Calculated properties

wurtzite GaN [P63mc], Be on Ga's site next to a vacancy of N, charge 0, atom: Ga with 3 N at 1.96 Å, 1.9 Å from the defect
functional: r²SCAN
remark: the vacancy's electrons may be shared out unevenly
Ga Bader charge q (ground state): 1.20 e
Ga Bader charge variation ΔQ with respect to the perfect lattice: -0.41 e